First-principles data

Compound; Symmetry; Case; Theory; Result
BaSc2Ni9; R-3m; -; r²SCAN; "resistivity times mean free path along worst axis 20.5 ×10⁻¹⁶ Ω m²; spin polarisation of current 11 %"
Ga(NO2)(NO3)4; I-4; -; r²SCAN+rVV10; "field gradient Vzz (Ga) -0.19 ×10²¹ V/m²; field gradient's asymmetry (Ga) 0.00; quadrupole coupling size (Ga) 0.786 MHz; highest NQR line (Ga) 0.393 MHz"
Al8 As3 Sr14; R-3; -; r²SCAN; "magnetisation 0.037 T; spin polarisation at Fermi level 59 %"
Pt4 Sc5 Zr1; P4/mmm; -; r²SCAN; resistivity times mean free path along worst axis 24.6 ×10⁻¹⁶ Ω m²
Ta1 V1 W4; P4/mmm; -; r²SCAN; "mean Bader charge (Ta) 0.71 e; mean Bader charge (V) 0.80 e; mean Bader charge (W) -0.38 e"
Ga1 S1 Sc3; Pnma; -; r²SCAN; "plasma frequency 2.18 eV; rms Fermi velocity 2.68 ×10⁵ m/s; resistivity times mean free path 31.8 ×10⁻¹⁶ Ω m²; lowest plasma frequency 0.86 eV; highest plasma frequency 3.52 eV; resistivity times mean free path along best axis 13.0 ×10⁻¹⁶ Ω m²"
Au1 Sb1; Fm-3m; 121Sb Mössbauer spectroscopy; r²SCAN; "isomer shift against InSb (Sb) -2.02 mm/s; quadrupole coupling (Sb) 0.00 mm/s"
In1 Pt2 Sc4; P6_3/mmc; -; r²SCAN; "permittivity at 633 nm (ε1) -3.6; permittivity at 633 nm (ε2) 11"
C14H16N2O8Zn; P-1; -; HSE06; "computed least direct gap 3.06 eV; computed band gap with spin-orbit coupling 2.86 eV"
B2 C1 Fe2 La2; C2/m; -; r²SCAN; magnetic moment 0.00 μB per atom
C11H17NO5; P21; -; r²SCAN+rVV10; electron effective mass 22.00 electron masses
Dy2 O14 S2 Te2 Zn1; P-1; -; r²SCAN; formation energy -2.09 eV per atom